DFT results

Within optB86b-vdW, ZrSSe stacked AbC BaC on a ZrS$_2$ layer, its S side down and Se side up (S-Zr-Se) (atomic planes listed from the bottom, A/B/C for anions, layers strained to share one in-plane unit cell) (remark: not checked against measurements) is found to have a change in electrostatic potential from the bottom vacuum to the top vacuum of -42.6 mV, an interlayer shear mode of rigid layers of 15.6 cm-1 and an ω$_{LBM}$ (rigid layers) of 37.3 cm-1. a bilayer of SnSSe (S-Sn-Se from the bottom) on ZrS2 in AbC CaB stacking (sites lettered from the bottom, anions in capitals, strained to a common lattice) was studied in HSE06-D3(BJ) on r2SCAN+rVV10 geometries (remark: not checked against measurements), where its change in electrostatic potential from the bottom vacuum to the top vacuum equals 391.7 mV. Within HSE06-D3(BJ) on r2SCAN+rVV10 geometries, a bilayer of boron phosphide on WSSe (S-W-Se from the bottom) in AbA Ca stacking (sites lettered from the bottom, anions in capitals, strained to a common lattice) (remark: not checked against measurements) is found to have a change in electrostatic potential from the bottom vacuum to the top vacuum of 826.6 mV.